Simulation summary

At the a mean-field microkinetic model on rev-vdW-DF2 (worse than guessing on published processes) level, thermal atomic layer deposition of Mo on Mo(321) from MoF6 and H2, with MoF6 dosed first (doses: 10 Pa for 2 s then 100 Pa for 10 s, with 5 s purges) (remark: this model missed its lab check; every site acts as a step edge in the model; no growth of Mo, with solid MoF3 favoured; that may be false, as this functional puts deposition too far uphill) shows a net Mo deposition per ALD cycle at 100 °C of 0.00 atoms/nm².